Relaxed structures from a DFT study of interstitial Ni inside the layer in free-standing monolayer 1T-PtSe2

They can include metastable forms and reference structures, such as a clean host or a free molecule. Learned potentials proposed many of the starting structures, and made any amorphous part.

A slab (NiPt25Se50, charge +1, net moment 5 μB), relaxed in HSE06:
76
Lattice="18.4601 0 0 -9.23 15.9869 0 0 0 19" pbc="T T F"
Pt 0 -0.001 7.957
Se 2.084 1.204 8.098
Se 16.377 1.203 8.098
Se 9.23 13.579 8.098
Se 5.541 1.057 8.331
Se 9.23 1.053 8.344
Se 12.92 1.057 8.331
Se 0 4.268 8.329
Se 3.686 4.271 8.331
Se 7.383 4.263 8.324
Se 11.078 4.263 8.324
Se 14.775 4.271 8.331
Se 5.527 7.468 8.344
Se 9.23 7.462 8.325
Se 12.934 7.467 8.344
Se 7.375 10.66 8.332
Se 11.086 10.66 8.332
Se -5.535 13.853 8.329
Se 5.535 13.853 8.329
Se -1.839 7.467 8.363
Se 1.839 7.467 8.363
Se -3.683 10.661 8.363
Se 0 10.658 8.375
Se 3.684 10.661 8.363
Se -1.844 13.846 8.362
Se 1.845 13.846 8.362
Pt 3.688 0.006 9.621
Pt 14.773 0.006 9.621
Pt 1.849 3.192 9.621
Pt 5.539 3.198 9.626
Pt 9.23 3.197 9.63
Pt 12.921 3.198 9.626
Pt 16.612 3.192 9.621
Pt 7.384 6.395 9.63
Pt 11.077 6.395 9.63
Pt 9.23 9.591 9.627
Pt 7.391 12.79 9.622
Pt 11.069 12.79 9.622
Pt 7.382 -0.001 9.651
Pt 11.078 -0.001 9.651
Pt -3.69 6.394 9.652
Pt 0 6.39 9.66
Pt 3.69 6.394 9.652
Pt -5.537 9.595 9.652
Pt -1.846 9.593 9.673
Pt 1.846 9.593 9.673
Pt 5.538 9.595 9.652
Pt -3.697 12.793 9.66
Pt 0 12.79 9.673
Pt 3.697 12.793 9.66
Ni 0 0 10.399
Se 3.692 2.132 10.931
Se 7.382 2.141 10.936
Se 11.078 2.141 10.936
Se 14.769 2.132 10.931
Se -1.846 5.305 10.95
Se 1.847 5.305 10.95
Se 5.546 5.323 10.937
Se 9.23 5.329 10.928
Se 12.915 5.323 10.937
Se 7.393 8.523 10.937
Se 11.067 8.523 10.937
Se 9.23 11.724 10.932
Se -3.712 14.934 10.95
Se 0 2.262 11.041
Se -3.7 8.522 10.964
Se 0 8.515 10.974
Se 3.701 8.522 10.964
Se -5.559 11.735 10.95
Se -1.856 11.73 10.974
Se 1.856 11.73 10.974
Se 5.559 11.735 10.951
Se -7.271 14.856 11.042
Se 0 14.931 10.963
Se 3.713 14.934 10.95
Se 7.271 14.856 11.043

A slab (NiPt25Se50, charge +1, net moment 1 μB), relaxed in HSE06:
76
Lattice="18.4601 0 0 -9.23 15.9869 0 0 0 19" pbc="T T F"
Se 16.427 1.377 7.963
Se 9.406 13.535 7.96
Se 1.858 1.074 8.066
Se 12.932 1.088 8.142
Se 7.408 10.655 8.141
Se 5.596 13.889 8.122
Pt 9.037 15.874 8.114
Se 5.464 1.036 8.19
Se 9.21 1.055 8.166
Se 3.629 4.215 8.19
Se 7.339 4.237 8.175
Se -0.031 4.289 8.232
Se 11.056 4.263 8.165
Se 14.751 4.307 8.188
Se 5.518 7.448 8.166
Se 9.22 7.443 8.165
Se -1.838 7.478 8.243
Se 1.826 7.465 8.208
Se 12.924 7.461 8.196
Se 11.105 10.621 8.186
Se -3.673 10.656 8.242
Se 0.007 10.662 8.214
Se 3.7 10.668 8.161
Se -5.531 13.816 8.23
Se -1.852 13.836 8.207
Se 1.859 13.858 8.161
Pt 14.821 0.051 9.422
Pt 3.74 12.817 9.437
Pt 7.454 12.809 9.421
Pt 11.088 0.01 9.452
Pt 1.778 3.166 9.526
Pt 5.493 3.172 9.489
Pt 9.207 3.189 9.466
Pt 12.908 3.209 9.469
Pt -1.883 3.27 9.543
Pt -3.699 6.417 9.526
Pt 0 6.412 9.548
Pt 3.676 6.379 9.483
Pt 7.365 6.379 9.466
Pt 11.063 6.387 9.479
Pt -5.522 9.575 9.525
Pt -1.826 9.604 9.544
Pt 1.869 9.607 9.496
Pt 5.553 9.598 9.453
Pt 9.233 9.574 9.468
Pt -7.339 12.721 9.541
Pt -3.677 12.781 9.547
Pt 0.024 12.802 9.496
Pt -5.599 15.945 9.525
Pt -1.868 15.981 9.482
Ni 0.115 0.068 10.643
Se 5.605 11.758 10.72
Se 3.755 14.962 10.72
Se 3.642 2.103 10.812
Se 7.361 2.128 10.775
Se 11.066 2.135 10.76
Se 14.742 2.143 10.792
Se 1.856 5.308 10.808
Se 5.523 5.311 10.775
Se 9.21 5.318 10.77
Se 12.901 5.327 10.794
Se 3.721 8.526 10.773
Se 7.382 8.516 10.76
Se 11.064 8.509 10.794
Se 0.038 8.551 10.837
Se -1.806 11.744 10.836
Se 9.228 11.695 10.791
Se 1.908 11.76 10.773
Se -3.705 14.941 10.806
Se 0.014 14.947 10.772
Se -1.864 5.382 10.867
Se -3.678 8.535 10.85
Se -5.502 11.683 10.866
Se 7.283 14.863 10.882
Se -0.082 2.432 11.04
Se -7.166 14.701 11.037

A slab (NiPt25Se50, net moment 4 μB), relaxed in HSE06:
76
Lattice="18.4601 0 0 -9.23 15.9869 0 0 0 19" pbc="T T F"
Pt 18.436 0.005 7.962
Se 16.367 1.217 7.996
Se 9.252 13.596 8.039
Se 2.063 1.175 8.065
Se 5.532 1.063 8.235
Se 9.224 1.065 8.218
Se 12.906 1.068 8.192
Se 0.007 4.261 8.223
Se 3.682 4.258 8.243
Se 7.367 4.262 8.23
Se 11.055 4.267 8.199
Se 14.747 4.279 8.175
Se -1.838 7.465 8.221
Se 1.848 7.462 8.243
Se 5.528 7.464 8.24
Se 9.215 7.461 8.215
Se 12.913 7.46 8.196
Se 11.075 10.648 8.203
Se -3.681 10.661 8.228
Se 0.009 10.658 8.238
Se 3.695 10.662 8.243
Se 7.38 10.663 8.228
Se -1.841 13.849 8.24
Se -5.526 13.852 8.242
Se 1.852 13.851 8.232
Se 5.555 13.861 8.226
Pt 11.077 0.002 9.521
Pt 14.768 0.02 9.497
Pt 1.834 3.188 9.545
Pt 5.53 3.193 9.542
Pt 9.222 3.198 9.519
Pt 12.911 3.204 9.491
Pt 16.59 3.211 9.488
Pt -0.002 6.391 9.534
Pt 3.686 6.393 9.548
Pt 7.377 6.395 9.531
Pt 11.068 6.395 9.506
Pt 14.762 6.399 9.503
Pt -5.534 9.585 9.513
Pt -1.84 9.59 9.533
Pt 1.851 9.594 9.545
Pt 5.54 9.599 9.544
Pt 9.229 9.592 9.52
Pt -7.366 12.766 9.529
Pt -3.683 12.783 9.546
Pt 0.009 12.789 9.541
Pt 3.705 12.798 9.536
Pt 7.402 12.802 9.528
Pt -1.843 15.984 9.536
Pt -5.527 15.973 9.556
Ni -9.123 15.984 10.498
Se 7.385 2.13 10.834
Se 11.078 2.139 10.81
Se 14.755 2.147 10.796
Se -1.864 5.327 10.813
Se 1.836 5.321 10.844
Se 5.537 5.326 10.843
Se 9.231 5.329 10.821
Se 12.917 5.329 10.798
Se -3.692 8.521 10.823
Se 0 8.521 10.84
Se 7.39 8.528 10.833
Se 11.078 8.522 10.812
Se -5.53 11.698 10.834
Se -1.837 11.718 10.844
Se 1.86 11.731 10.843
Se 5.557 11.741 10.838
Se 9.24 11.72 10.83
Se -3.676 14.917 10.849
Se 0.008 14.923 10.839
Se 3.707 14.94 10.822
Se 3.684 2.124 10.853
Se 3.694 8.529 10.851
Se 7.25 14.881 10.931
Se -0.062 2.336 10.955
Se -7.123 14.736 11.038

A slab (NiPt25Se50, charge +2, net moment 2 μB), relaxed in HSE06:
76
Lattice="18.4601 0 0 -9.23 15.9869 0 0 0 19" pbc="T T F"
Se 16.426 1.316 7.943
Se 9.35 13.562 7.938
Se 1.916 1.109 8.037
Se 12.933 1.072 8.15
Se 7.394 10.663 8.148
Se 5.582 13.881 8.134
Pt 9.115 15.918 8.069
Se 5.471 1.044 8.209
Se 9.212 1.048 8.18
Se 3.639 4.217 8.209
Se 7.345 4.24 8.182
Se -0.012 4.265 8.234
Se 11.066 4.258 8.162
Se 14.769 4.272 8.177
Se -1.829 7.469 8.236
Se 1.824 7.46 8.223
Se 5.514 7.453 8.18
Se 9.22 7.453 8.161
Se 12.931 7.465 8.185
Se -3.676 10.668 8.235
Se 0.003 10.66 8.226
Se 3.688 10.665 8.181
Se 11.085 10.652 8.175
Se -5.543 13.845 8.231
Se -1.857 13.837 8.221
Se 1.851 13.849 8.181
Pt 14.819 0.038 9.437
Pt 7.442 12.813 9.436
Pt 11.086 0.004 9.47
Pt -1.86 3.221 9.538
Pt 5.507 3.18 9.508
Pt 9.216 3.192 9.47
Pt 12.917 3.197 9.468
Pt -3.693 6.4 9.51
Pt 3.68 6.382 9.502
Pt 7.372 6.385 9.47
Pt 11.069 6.39 9.469
Pt -5.534 9.589 9.509
Pt -1.836 9.599 9.541
Pt 1.86 9.602 9.514
Pt 5.547 9.598 9.469
Pt 9.227 9.587 9.466
Pt 0.015 12.797 9.514
Pt 3.731 12.812 9.46
Pt 11.088 12.765 9.534
Pt -1.863 15.983 9.501
Pt 1.799 3.167 9.555
Pt 0 6.397 9.554
Pt -3.691 12.789 9.552
Pt -5.589 15.962 9.553
Ni 0.098 0.061 10.642
Se 5.604 11.756 10.74
Se 3.754 14.962 10.74
Se 7.376 2.135 10.79
Se 11.074 2.138 10.768
Se 14.751 2.133 10.804
Se 1.859 5.31 10.828
Se 5.537 5.32 10.79
Se 9.222 5.325 10.767
Se 12.906 5.322 10.783
Se -3.695 8.525 10.83
Se 0.022 8.539 10.842
Se 3.719 8.526 10.792
Se 7.389 8.521 10.767
Se 11.062 8.516 10.782
Se -5.535 11.699 10.849
Se -1.826 11.738 10.841
Se 9.222 11.707 10.802
Se 1.898 11.754 10.795
Se -3.704 14.943 10.825
Se 0.013 14.945 10.792
Se 3.666 2.116 10.851
Se -1.866 5.346 10.852
Se 7.281 14.859 10.912
Se -0.06 2.437 11.062
Se -7.157 14.719 11.056

A slab (NiPt25Se50, charge -1, net moment 3 μB), relaxed in r2SCAN+rVV10:
76
Lattice="18.4222 0 0 -9.2111 15.9541 0 0 0 19" pbc="T T F"
Se 16.347 1.344 7.988
Se 9.342 13.483 7.993
Se 1.896 1.091 8.141
Pt 9.001 15.831 8.077
Se 5.486 1.041 8.25
Se 9.196 1.062 8.225
Se 12.886 1.085 8.197
Se 3.647 4.226 8.249
Se 7.333 4.231 8.245
Se -0.018 4.282 8.247
Se 11.02 4.254 8.223
Se 14.695 4.318 8.211
Se 1.843 7.447 8.235
Se 5.52 7.429 8.225
Se 9.197 7.414 8.224
Se 12.883 7.436 8.232
Se 0.014 10.642 8.226
Se 3.709 10.642 8.202
Se 7.386 10.615 8.199
Se 11.089 10.565 8.215
Se -1.839 13.823 8.237
Se 1.862 13.841 8.202
Se 5.594 13.863 8.186
Se -1.844 7.458 8.253
Se -3.672 10.625 8.255
Se -5.509 13.793 8.25
Pt 11.066 0.007 9.534
Pt 14.779 0.047 9.496
Pt 12.878 3.205 9.534
Pt -1.89 3.272 9.547
Pt 9.217 9.547 9.536
Pt 1.865 9.587 9.542
Pt 5.541 9.576 9.534
Pt 0.027 12.772 9.543
Pt 3.727 12.785 9.507
Pt 7.433 12.773 9.498
Pt 1.789 3.168 9.57
Pt 5.489 3.166 9.573
Pt 9.189 3.181 9.558
Pt -3.694 6.408 9.576
Pt 0.001 6.401 9.576
Pt 3.673 6.372 9.559
Pt 7.352 6.364 9.558
Pt 11.039 6.371 9.556
Pt -5.506 9.547 9.577
Pt -1.82 9.582 9.574
Pt -7.319 12.677 9.551
Pt -3.665 12.751 9.579
Pt -5.57 15.915 9.572
Pt -1.854 15.945 9.56
Ni 0.124 0.067 10.542
Se 14.724 2.149 10.846
Se 1.89 11.724 10.849
Se 5.563 11.728 10.833
Se 9.225 11.673 10.849
Se 3.729 14.905 10.832
Se 3.627 2.092 10.884
Se 7.348 2.113 10.886
Se 11.05 2.124 10.865
Se 1.833 5.325 10.896
Se 5.505 5.304 10.886
Se 9.195 5.307 10.885
Se 12.885 5.321 10.881
Se -1.85 5.381 10.923
Se -3.655 8.522 10.919
Se 0.031 8.535 10.891
Se 3.697 8.52 10.87
Se 7.367 8.503 10.865
Se 11.053 8.494 10.883
Se -5.473 11.657 10.927
Se -1.8 11.709 10.892
Se -3.679 14.876 10.899
Se 0.019 14.892 10.87
Se 7.322 14.863 10.905
Se -0.104 2.344 11.006
Se -7.227 14.687 11.012

A slab (NiPt25Se50, charge -1, net moment 1 μB), relaxed in r2SCAN+rVV10:
76
Lattice="18.4222 0 0 -9.2111 15.9541 0 0 0 19" pbc="T T F"
Se 16.353 1.336 7.985
Se 9.34 13.496 7.999
Se 1.922 1.102 8.11
Pt 9.026 15.848 8.063
Se 5.487 1.041 8.242
Se 9.196 1.063 8.219
Se 12.89 1.085 8.193
Se 3.646 4.227 8.242
Se 7.333 4.234 8.24
Se -0.018 4.279 8.238
Se 11.021 4.255 8.218
Se 14.696 4.315 8.206
Se 1.844 7.447 8.231
Se 5.52 7.432 8.223
Se 9.196 7.419 8.222
Se 12.883 7.438 8.227
Se -1.844 7.458 8.246
Se -3.672 10.626 8.249
Se 0.015 10.642 8.221
Se 3.71 10.644 8.202
Se 7.387 10.623 8.202
Se 11.086 10.572 8.214
Se -5.511 13.793 8.244
Se -1.838 13.824 8.232
Se 1.863 13.841 8.2
Se 5.596 13.864 8.19
Pt 11.067 0.007 9.53
Pt 14.781 0.046 9.498
Pt 12.879 3.206 9.529
Pt 16.532 3.27 9.54
Pt 1.865 9.587 9.539
Pt 5.541 9.579 9.534
Pt 9.217 9.55 9.536
Pt 0.027 12.772 9.538
Pt 3.727 12.786 9.507
Pt 7.433 12.78 9.506
Pt 1.789 3.162 9.559
Pt 5.488 3.167 9.566
Pt 9.189 3.182 9.552
Pt -3.694 6.407 9.569
Pt 0.001 6.399 9.569
Pt 3.672 6.371 9.555
Pt 7.351 6.366 9.554
Pt 11.039 6.373 9.552
Pt -5.506 9.549 9.572
Pt -1.82 9.582 9.568
Pt -7.32 12.68 9.551
Pt -3.665 12.752 9.573
Pt -5.571 15.919 9.562
Pt -1.854 15.946 9.554
Ni 0.113 0.055 10.548
Se 14.724 2.151 10.843
Se 1.888 11.724 10.846
Se 5.562 11.729 10.836
Se 3.728 14.906 10.832
Se 3.627 2.092 10.875
Se 7.348 2.113 10.88
Se 11.05 2.125 10.859
Se 1.831 5.32 10.89
Se 5.505 5.303 10.88
Se 9.195 5.307 10.88
Se 12.885 5.322 10.875
Se -1.849 5.377 10.914
Se -3.655 8.522 10.912
Se 0.031 8.533 10.884
Se 3.696 8.52 10.868
Se 7.367 8.504 10.864
Se 11.054 8.495 10.879
Se -5.473 11.659 10.921
Se -1.801 11.709 10.885
Se 9.227 11.676 10.853
Se -3.68 14.877 10.893
Se 0.018 14.892 10.866
Se 7.31 14.863 10.918
Se -0.105 2.335 10.995
Se -7.221 14.69 11.015

A slab (NiPt25Se50, charge -1, net moment 3 μB), relaxed in r2SCAN+rVV10:
76
Lattice="18.4222 0 0 -9.2111 15.9541 0 0 0 19" pbc="T T F"
Pt -8.972 15.8 7.878
Se 2.094 1.338 8.017
Se 9.104 13.453 7.988
Se 16.548 1.089 8.175
Se -5.576 13.859 8.233
Se 12.935 1.047 8.304
Se 5.539 1.089 8.272
Se 9.227 1.067 8.297
Se 11.077 4.241 8.313
Se 14.777 4.23 8.309
Se 0.019 4.266 8.339
Se 3.693 4.306 8.332
Se 7.383 4.263 8.317
Se -1.831 7.441 8.318
Se 9.21 7.423 8.312
Se 12.902 7.429 8.296
Se -3.695 10.635 8.272
Se 0.001 10.637 8.31
Se 7.328 10.594 8.317
Se 11.042 10.61 8.263
Se -1.846 13.84 8.272
Se 1.851 13.824 8.312
Se 5.528 13.81 8.32
Se 5.523 7.445 8.351
Se 1.847 7.451 8.359
Se 3.682 10.628 8.353
Pt 11.004 12.778 9.54
Pt 3.646 0.035 9.551
Pt 7.362 0.007 9.605
Pt -1.793 3.158 9.642
Pt 1.857 3.222 9.649
Pt 5.531 3.199 9.629
Pt 9.227 3.186 9.633
Pt 12.93 3.172 9.631
Pt -3.672 6.37 9.63
Pt 11.066 6.371 9.631
Pt -1.856 9.584 9.62
Pt 9.207 9.563 9.618
Pt 12.887 9.576 9.602
Pt 7.354 12.735 9.623
Pt -3.716 12.783 9.568
Pt -0.014 12.773 9.619
Pt 5.585 15.932 9.627
Pt 1.861 15.952 9.627
Pt -0.001 6.387 9.669
Pt 3.684 6.398 9.691
Pt 7.375 6.378 9.657
Pt 1.829 9.583 9.669
Pt 5.514 9.565 9.685
Pt 3.683 12.765 9.656
Ni 18.37 0.075 10.303
Se 3.687 2.117 10.93
Se 7.372 2.121 10.942
Se 11.076 2.119 10.949
Se 14.784 2.099 10.943
Se -3.694 8.519 10.943
Se 11.06 8.512 10.937
Se -5.558 11.732 10.89
Se -1.882 11.725 10.921
Se 9.219 11.703 10.913
Se -3.726 14.901 10.894
Se -0.01 14.895 10.942
Se -1.845 5.31 10.971
Se 1.835 5.341 11.021
Se 5.535 5.312 10.986
Se 9.229 5.309 10.965
Se 12.914 5.305 10.95
Se -0.029 8.53 10.978
Se 3.66 8.527 11.025
Se 7.38 8.508 10.98
Se 1.816 11.72 10.973
Se 5.51 11.703 11.006
Se -7.312 14.854 10.963
Se 3.7 14.898 10.96
Se 0.036 2.286 11.122
Se 7.291 14.796 11.07

A slab (NiPt25Se50, charge -1, net moment 1 μB), relaxed in HSE06:
76
Lattice="18.4601 0 0 -9.23 15.9869 0 0 0 19" pbc="T T F"
Se 16.374 1.347 8
Se 9.354 13.508 8.003
Pt 9.018 15.866 8.015
Se 1.902 1.097 8.146
Se 5.492 1.045 8.24
Se 9.214 1.068 8.212
Se 12.918 1.087 8.196
Se 3.651 4.234 8.24
Se 7.348 4.243 8.233
Se 11.046 4.265 8.215
Se 14.733 4.32 8.214
Se 5.532 7.446 8.213
Se 9.216 7.434 8.215
Se -1.849 7.473 8.248
Se 1.843 7.462 8.228
Se 12.909 7.453 8.224
Se -3.683 10.649 8.249
Se 7.401 10.645 8.197
Se 11.107 10.6 8.216
Se 0.01 10.663 8.219
Se 3.712 10.665 8.197
Se -1.846 13.852 8.228
Se 1.862 13.869 8.197
Se 5.598 13.889 8.193
Se -0.02 4.289 8.252
Se -5.525 13.824 8.253
Pt 11.084 0.008 9.504
Pt 14.796 0.044 9.483
Pt 5.5 3.175 9.54
Pt 9.208 3.19 9.524
Pt 12.905 3.212 9.51
Pt -1.894 3.28 9.536
Pt -3.703 6.422 9.549
Pt 3.68 6.387 9.526
Pt 7.367 6.38 9.525
Pt 11.062 6.386 9.527
Pt -5.52 9.569 9.549
Pt -1.828 9.603 9.546
Pt 1.865 9.606 9.513
Pt 5.549 9.595 9.505
Pt 9.234 9.57 9.511
Pt -7.335 12.707 9.538
Pt 0.022 12.799 9.513
Pt 3.728 12.81 9.484
Pt 7.436 12.792 9.484
Pt -1.859 15.981 9.526
Pt 1.795 3.183 9.554
Pt -0.001 6.415 9.552
Pt -3.674 12.778 9.552
Pt -5.575 15.95 9.554
Ni 0.098 0.055 10.502
Se 3.643 2.103 10.838
Se 7.364 2.12 10.83
Se 11.069 2.131 10.812
Se 14.749 2.155 10.808
Se 1.84 5.341 10.847
Se 5.517 5.317 10.83
Se 9.213 5.319 10.831
Se 12.909 5.334 10.832
Se 3.701 8.536 10.817
Se 7.379 8.521 10.813
Se 11.074 8.512 10.833
Se 0.028 8.555 10.841
Se -1.807 11.733 10.842
Se 1.886 11.747 10.799
Se 5.565 11.744 10.789
Se 9.241 11.696 10.81
Se -3.683 14.91 10.848
Se 0.013 14.925 10.816
Se 3.723 14.934 10.789
Se -1.857 5.395 10.878
Se -3.666 8.541 10.868
Se -5.486 11.68 10.879
Se 7.281 14.862 10.899
Se -0.095 2.393 10.997
Se -7.2 14.707 11

A slab (NiPt25Se50, charge -2, net moment 2 μB), relaxed in r2SCAN+rVV10:
76
Lattice="18.4222 0 0 -9.2111 15.9541 0 0 0 19" pbc="T T F"
Pt 18.365 0.035 7.869
Se 16.319 1.216 7.973
Se 2.056 1.169 8.069
Se 9.228 13.591 8.068
Se 5.526 1.054 8.315
Se 9.205 1.072 8.301
Se 12.874 1.066 8.272
Se 0.007 4.223 8.275
Se 3.689 4.256 8.3
Se 7.369 4.257 8.314
Se 11.037 4.265 8.3
Se 14.726 4.275 8.272
Se -1.847 7.437 8.28
Se 1.856 7.433 8.281
Se 5.535 7.442 8.307
Se 9.21 7.446 8.314
Se 12.886 7.448 8.3
Se -3.693 10.64 8.301
Se 0.004 10.636 8.274
Se 3.704 10.633 8.281
Se 7.371 10.634 8.3
Se 11.062 10.644 8.315
Se -5.541 13.837 8.331
Se -1.848 13.835 8.302
Se 1.848 13.838 8.28
Se 5.559 13.839 8.276
Pt 3.673 0.002 9.638
Pt 14.759 0.018 9.563
Pt 1.837 3.162 9.598
Pt 5.52 3.186 9.632
Pt 9.21 3.191 9.635
Pt 12.897 3.191 9.6
Pt 16.576 3.166 9.562
Pt -3.679 6.381 9.618
Pt 0.003 6.372 9.595
Pt 3.682 6.378 9.628
Pt 7.368 6.384 9.639
Pt 11.054 6.385 9.635
Pt -5.521 9.575 9.638
Pt -1.835 9.57 9.607
Pt 1.847 9.572 9.6
Pt 5.53 9.579 9.628
Pt 9.214 9.583 9.631
Pt -7.375 12.774 9.638
Pt -3.682 12.764 9.633
Pt 0.008 12.761 9.607
Pt 3.696 12.768 9.595
Pt 7.393 12.785 9.598
Pt -1.84 15.95 9.638
Pt 1.847 15.952 9.619
Ni -9.101 15.891 10.297
Se 3.666 2.125 10.94
Se 11.065 2.122 10.94
Se 14.751 2.121 10.889
Se -1.822 5.329 10.939
Se 1.821 5.324 10.944
Se 12.907 5.314 10.94
Se 0.007 8.501 10.921
Se 3.67 8.519 10.95
Se -1.827 11.692 10.937
Se 1.854 11.7 10.921
Se 5.512 11.718 10.944
Se 9.205 11.719 10.939
Se 3.686 14.87 10.94
Se 7.367 2.121 10.959
Se -0.018 2.195 10.981
Se 5.519 5.317 10.956
Se 9.213 5.319 10.964
Se -3.66 8.512 10.953
Se 7.367 8.519 10.955
Se 11.059 8.516 10.959
Se -5.492 11.69 10.981
Se -3.657 14.868 10.982
Se 0.011 14.87 10.953
Se 7.302 14.874 10.983
Se -7.2 14.794 11.131

A slab (NiPt25Se50, charge -2, net moment 2 μB), relaxed in r2SCAN+rVV10:
76
Lattice="18.4222 0 0 -9.2111 15.9541 0 0 0 19" pbc="T T F"
Pt 8.772 15.703 7.84
Se 16.247 1.328 8.01
Se 9.275 13.409 8.015
Se 12.853 1.089 8.332
Se 3.697 10.625 8.348
Se 7.371 10.586 8.333
Se 1.84 13.841 8.348
Se 5.584 13.858 8.274
Se 5.493 1.053 8.437
Se 9.19 1.074 8.392
Se 3.659 4.228 8.436
Se 7.342 4.238 8.427
Se 0.008 4.265 8.42
Se 11.026 4.267 8.398
Se 14.719 4.311 8.382
Se -1.845 7.446 8.428
Se 1.842 7.434 8.41
Se 5.526 7.42 8.392
Se 9.209 7.415 8.399
Se 12.894 7.444 8.422
Se -3.684 10.632 8.429
Se 0.001 10.635 8.386
Se 11.094 10.593 8.385
Se -5.512 13.826 8.424
Se -1.851 13.83 8.411
Se 1.759 1.012 8.482
Pt 14.758 0.032 9.586
Pt 3.712 12.778 9.634
Pt 7.408 12.764 9.588
Pt 11.059 0.002 9.689
Pt -1.853 3.208 9.678
Pt 9.199 3.186 9.733
Pt 12.89 3.197 9.69
Pt 0.003 6.383 9.749
Pt 3.679 6.378 9.737
Pt 7.36 6.372 9.733
Pt 11.049 6.378 9.739
Pt -1.828 9.579 9.74
Pt 1.857 9.583 9.701
Pt 5.532 9.574 9.689
Pt 9.215 9.564 9.692
Pt -7.358 12.745 9.683
Pt 0.018 12.768 9.702
Pt -1.846 15.949 9.738
Pt 1.801 3.186 9.773
Pt 5.498 3.173 9.761
Pt -3.683 6.394 9.757
Pt -5.514 9.566 9.758
Pt -3.68 12.763 9.751
Pt -5.548 15.919 9.776
Ni 0.141 0.072 10.198
Se 11.064 2.117 11.025
Se 14.741 2.108 10.964
Se 3.69 8.535 11.039
Se 7.366 8.521 11.025
Se 1.876 11.717 11.006
Se 5.551 11.743 10.961
Se 9.196 11.711 10.968
Se 0.028 14.88 11.039
Se 3.735 14.888 10.961
Se 7.356 14.882 10.952
Se 3.642 2.102 11.074
Se 7.363 2.114 11.067
Se -0.055 2.247 11.15
Se -1.837 5.331 11.085
Se 5.513 5.318 11.067
Se 9.204 5.313 11.064
Se 12.896 5.307 11.055
Se 1.841 5.354 11.091
Se -3.657 8.523 11.096
Se 0.024 8.54 11.058
Se 11.045 8.513 11.056
Se -5.511 11.695 11.087
Se -1.801 11.702 11.059
Se -3.65 14.87 11.094
Se -7.284 14.78 11.16

A slab (NiPt25Se50, charge -2), relaxed in r2SCAN+rVV10:
76
Lattice="18.4222 0 0 -9.2111 15.9541 0 0 0 19" pbc="T T F"
Pt 8.697 15.656 7.867
Se 16.231 1.345 7.999
Se 9.281 13.383 8
Se 14.657 4.339 8.321
Se 11.087 10.523 8.321
Se 5.605 13.871 8.318
Se 9.19 1.064 8.44
Se 12.854 1.077 8.355
Se 0.022 4.284 8.416
Se 10.993 4.251 8.402
Se 1.855 7.446 8.432
Se 5.517 7.425 8.44
Se 9.179 7.393 8.402
Se 12.877 7.433 8.392
Se -1.843 7.453 8.407
Se -3.677 10.63 8.407
Se 0.018 10.645 8.398
Se 3.709 10.64 8.385
Se 7.361 10.592 8.356
Se -5.49 13.829 8.416
Se -1.834 13.837 8.431
Se 1.859 13.845 8.385
Se 5.487 1.052 8.502
Se 3.656 4.224 8.503
Se 7.317 4.223 8.481
Se 1.642 0.947 8.69
Pt 14.785 0.049 9.618
Pt 16.54 3.247 9.625
Pt 11.083 12.699 9.626
Pt 7.435 12.779 9.619
Pt 11.073 0.004 9.726
Pt 12.876 3.203 9.68
Pt -3.696 6.402 9.724
Pt -0.001 6.398 9.747
Pt 11.036 6.371 9.727
Pt 9.213 9.548 9.681
Pt -5.513 9.551 9.724
Pt -1.825 9.581 9.729
Pt 1.865 9.593 9.725
Pt 5.54 9.586 9.726
Pt -3.67 12.753 9.747
Pt 0.03 12.771 9.725
Pt 3.731 12.789 9.674
Pt 1.774 3.194 9.822
Pt 5.483 3.165 9.83
Pt 9.187 3.18 9.772
Pt 3.674 6.384 9.782
Pt 7.348 6.365 9.772
Pt -5.557 15.892 9.822
Pt -1.845 15.942 9.782
Ni 0.176 0.101 10.246
Se 14.741 2.149 10.949
Se 12.893 5.315 11.034
Se 11.051 8.506 11.034
Se 1.883 11.722 11.037
Se 9.233 11.69 10.95
Se 5.576 11.759 10.999
Se 3.762 14.902 10.999
Se 7.46 14.942 10.968
Se 3.609 2.083 11.133
Se 7.36 2.104 11.125
Se 11.072 2.125 11.051
Se -0.158 2.219 11.087
Se -1.857 5.341 11.052
Se 5.503 5.32 11.125
Se 9.206 5.314 11.085
Se 1.819 5.384 11.126
Se -3.658 8.523 11.074
Se 0.016 8.548 11.063
Se 3.692 8.544 11.073
Se 7.377 8.525 11.052
Se -5.514 11.674 11.052
Se -1.8 11.693 11.062
Se -7.368 14.707 11.087
Se -3.639 14.836 11.125
Se 0.035 14.878 11.073
